- cubic MgHfCuZn (F-43m), neutral Hf antisite on the Cu site, pure-element reservoirs, 32-atom supercell: r2SCAN+SOC formation energy 1.95 eV
- orthorhombic iron dinitride (010) surface (Pnnm), t_film = 6.8 Å: r2SCAN+rVV10 work function 4.11 eV
- cubic TaRhNi4 (F-43m): r2SCAN+rVV10 D(E) averaged from about 0.4 eV below to about 0.4 eV above EF 1.029 states/eV per atom
- monoclinic CoCu7 (P2/m), Au replacing Cu (site 4 of 5), 1 out of 28: DFT (PBEsol) D(E) averaged from about 0.4 eV below to about 0.4 eV above EF 0.560 states/eV per atom, spin polarization P close to the Fermi level -41.24 %, total spin magnetic moment of the cell 5.304 μ_B, largest atomic spin magnetic moment 1.380 μ_B